Within WC, TiTaC2 [Pmmn] (+4.5% shear strain between [001] and [100]) is found to have a density of states within about 0.2 eV of the Fermi level of 0.308 states/eV per atom.

Within TPSS, Cr4VN5 [R-3m] (remark: doubtful) is found to have a net magnetic moment of 0.92 μB per atom.

Within HSE06, ScInO₃ [P6₃/mmc] is found to have a calculated smallest direct gap of 3.729 eV.

Within LDA, CoAg₃ [P6̄m2] is found to have a net magnetic moment of 0.43 μB per atom.

ordered Hf₀.₅Ti₀.₅O₂ [I4̄m2] was studied in PBEsol, where its calculated band gap equals 2.23 eV. As measured, Hf0.5Ti0.5O2 (orthorhombic, Pbcn) has an optical gap of 3.42 eV (film, annealed, indirect allowed transition, XPS Hf:Ti 0.38:0.62, optical absorption).

Within PBEsol, TiWTa₂ [C2/m] (C2/m order with 67% unlike pairs) is found to have a density of 14.74 g/cm³, a mean distance to the nearest neighbour of 2.789 Å, a lattice constant a of 6.434 Å, a lattice constant b of 9.118 Å, a lattice constant c of 5.578 Å and a β of the conventional cell of 125.2 °.

Sn₃P₄ [P6₃/m] was studied in PBE, where its density equals 3.764 g/cm³, its mean distance to the nearest neighbour equals 2.545 Å, its lattice constant a equals 10.88 Å, its lattice constant c equals 4.131 Å and its mean distance from the P site to its 3 nearest neighbours equals 2.562 Å.

Within PBEsol, CuGaSSe [Cc] (at 4 GPa) is found to have a longest distance from S to its first shell of neighbours of 2.279 Å and a change in volume of -4.456 %.

Within PBEsol, MoAl₂ [Cmmm] is found to have a density of states within about 0.2 eV of the Fermi level of 0.718 states/eV per atom.

Within r2SCAN, monoclinic BaBiO3 [C2/m] (-1.2% biaxial strain in the (010) plane) is found to have an energy relative to the unstrained cell of 3.713 meV/atom and a mean in-plane stress, positive in tension of -2.806 GPa.

Within PBE, ordered CdW₀.₅Mo₀.₅O₄ [P2] (+1.2% uniaxial strain along [001]) (remark: doubtful: the k-points may have missed a band edge, or a crossing of bands) is found to have a mean electron effective mass of 1.56 electron masses.

Within LDA, Cs₂LiLuCl₆ [R3̄m] is found to have a mean electron effective mass of 1.12 electron masses.